An O atom (neighbours Ga at 1.81 Å (which has 3 O), Zn at 1.97 Å (4 O), Zn at 1.99 Å (4 O); 2.62 Å from the defect) at an O vacancy (charge +1; the missing O was bonded to 2 Ga and 1 Zn; nearest metals Ga at 1.8 Å, Ga at 1.8 Å, Zn at 2.2 Å, Ga at 3.2 Å and In at 3.4 Å) in amorphous InGaZnO4 of low density (5.24 g/cm³) was studied in LAK on r2SCAN geometries (remark: not checked against measurements; a learned potential made the glass; this form is never the stable one in HSE06), where its ¹⁷O Fermi contact term equals -60.6 MHz, its principal value of A(¹⁷O) with the smallest magnitude equals -47.7 MHz, its principal ¹⁷O HFCC (middle in magnitude) equals -48.0 MHz and its principal value of A(¹⁷O) with the largest magnitude equals -86.2 MHz.